{"compound": "LiPtAuZn", "space_group": "I4/mmm", "method": "r²SCAN+rVV10", "net moment [μB/atom]": 0.0}